α-cristobalite SiO₂(101) with an F coverage of 4.9 nm⁻², ligand transfer F* + HI → I* + HF, which hands I to a top Si atom (originally bonded to 3 O and 1 F), 1.63 nm² cell
functional: rev-vdW-DF2//r²SCAN+rVV10
remark: r2SCAN+rVV10 missed its lab check on barriers
forward activation barrier starting from the adsorbed reactant: 1.83 eV
transition-state energy relative to the separated reactants: 1.64 eV
reverse barrier height referenced to the adsorbed products: 1.12 eV
overall energy barrier, desorption included (largest energy rise from any state to any later state): 1.83 eV

otherwise bromine-covered silicon (001)-(2×1) surface, reaction AsH3(g) → AsH2* + H* (dissociative adsorption) at the two atoms of one dimer (bare Si and bare Si), 2.36 nm² cell
functional: RPBE//r²SCAN+rVV10
remark: r2SCAN+rVV10 missed its lab check on barriers
surface reaction barrier from the adsorbed reactant, E_act: 0.48 eV
transition-state energy relative to the separated reactants: 0.07 eV
backward reaction barrier: 1.86 eV